DFT results

Crystal & Symmetry & System & experimental value & Method & Result \\
\hline
(01-12)-oriented HfMgO3 surface & R-3, no. 148 & - & - & DFT-r2SCAN & adsorption energy of whole H2 in r2SCAN -0.21 eV \\
AlZnAsS & Pmn21, no. 31 & - & - & the study of doping limits (r2SCAN+rVV10, against HSE06's band edges) & p-type doping limit above the valence-band top 0.30 eV; n-type doping limit below the conduction-band bottom 0.94 eV \\
AlVMn2 & Fm-3m, no. 225 & - & saturation moment per atom 0.5 μB (L2_1 Heusler) & DFT-r2SCAN & net moment 1.04 μB per atom \\
SnMgF6 & R-3, no. 148 & - & - & DFT-HSE06 & computed band gap 7.79 eV \\
SnAu3 & I4/mmm, no. 139 & - & - & DFT-r2SCAN & density 15.50 g/cm³; energy above competing phases 76 meV/atom; cohesive energy 3.37 eV/atom; states at Fermi level 0.25 per eV per atom \\
Cd2SbI & I-42d, no. 122 & - & - & r2SCAN+rVV10 & volume 37.2 Å³ per atom \\
Ga26MnN27 & Fm-3m, no. 225 & - & - & r2SCANh & volume 9.3 Å³ per atom \\
Al3Zr2C4 & P63/mmc, no. 194 & spin polarization neglected & Al3Zr2C4 (P63mc): density 4.73 g/cm³ (ceramic) & DFT-r2SCAN & density 4.80 g/cm³; cohesive energy 6.46 eV/atom; states at Fermi level 0.102 per eV per atom \\
BiInS2 & P21/m & (20-1) surface & - & DFT-r2SCAN & surface energy 0.37 J/m² \\
HfTaN & P4/nmm & - & - & DFT-PBEsol & shear modulus 109 GPa; Young's modulus 284 GPa \\
(40-1)-oriented Mn2Ba2As2O surface & C2/m, no. 12 & - & - & DFT-r2SCAN & surface energy 0.64 J/m² \\
TaRe & Cmmm & - & - & DFT-r2SCAN & shear modulus 134 GPa; Young's modulus 350 GPa \\